crystal; space group; theory; result
KCuTiSe₂S; P2₁/m, no. 11; r2SCAN meta-GGA; "minimum copper–selenium bond distance d_min 2.38 angstrom; minimum titanium–sulfur bond distance d_min 2.49 angstrom; minimum potassium–sulfur bond distance d_min 3.17 angstrom"
Y₂Zn₂Al₃; Cmcm, no. 63; r2SCAN meta-GGA; "nearest-neighbour spacing d(Al–Al) 2.51 angstrom; minimum zinc–aluminum bond distance d_min 2.52 angstrom; minimum yttrium–aluminum bond distance d_min 3.10 angstrom"
Ba₂CuMgCr₂F₁₄; C2/c, no. 15; r2SCAN+U; "minimum chromium–fluorine bond distance d_min 1.89 angstrom; minimum copper–fluorine bond distance d_min 1.90 angstrom; minimum magnesium–fluorine bond distance d_min 2.06 angstrom; minimum barium–fluorine bond distance d_min 2.64 angstrom"
Zr₃PdAl₃Si₂; P-62m, no. 189; r2SCAN meta-GGA; "minimum palladium–aluminum bond distance d_min 2.56 angstrom; minimum aluminum–silicon bond distance d_min 2.58 angstrom; minimum zirconium–silicon bond distance d_min 2.80 angstrom"
MnRhZn₄; Immm, no. 71; r2SCAN meta-GGA; "nearest-neighbour spacing d(Zn–Zn) 2.41 angstrom; minimum manganese–rhodium bond distance d_min 2.67 angstrom"
C₈H₈EuNO₉; P-1, no. 2; r2SCAN+rVV10; "minimum hydrogen–oxygen bond distance d_min 0.97 angstrom; minimum hydrogen–carbon bond distance d_min 1.08 angstrom; minimum carbon–oxygen bond distance d_min 1.25 angstrom; minimum nitrogen–oxygen bond distance d_min 1.32 angstrom; nearest-neighbour spacing d(C–C) 1.38 angstrom; minimum europium–oxygen bond distance d_min 2.36 angstrom"
V₂O(PO₄)₂; Pnma, no. 62; r2SCAN+U; "minimum phosphorus–oxygen bond distance d_min 1.49 angstrom; minimum vanadium–oxygen bond distance d_min 1.85 angstrom"
LaNiGa2; R-3m; r2SCAN meta-GGA; "minimum nickel–gallium bond distance d_min 2.46 angstrom; minimum lanthanum–gallium bond distance d_min 3.16 angstrom"